DFT results

Q: What does PBEsol give for S replacing Si at the (011) twin boundary in C54-phase TiSi₂ (solute coverage of one atom per 1.13 nm², a < b < c setting) (remark: not checked against measurements)?
A: The segregation energy from a substitutional site in bulk TiSi2 (negative if bound) (most stable site) is 0.07 eV.

Q: What does r²SCAN give for C-for-Si substitution at the coherent TiSi₂(C54)(001)/O-terminated SiO₂(α-quartz)(0001) interface (substituting on the most compressed Si site, one solute atom per 0.59 nm², matched at 1:1 surface cells, rotated by 0.1°, SiO2 strained by -2.9% and -3.4%, with a the shortest axis and c the longest) (remark: not checked against measurements; an idealized interface, with no sites tried inside the SiO2; the solute relaxes over 1 Å off that site)?
A: The segregation energy from a substitutional site in bulk TiSi2 (negative if bound) is -2.27 eV.

Q: What does r²SCAN give for Si substituting for Ti at the metastable form of the coincidence interface of C54 TiSi2(001) with N-terminated wurtzite AlN(000-1) (substituting on the most compressed Ti site, one antisite atom per 0.79 nm², matched at 4:9 surface cells, rotated by 0.1°, AlN strained by 2.5% and 1.9%, with a the shortest axis and c the longest) (remark: not checked against measurements; an idealized interface, with no sites tried inside the AlN; the clean interface may be only metastable)?
A: The segregation energy from a substitutional site in bulk TiSi2 (negative if bound) is -2.30 eV.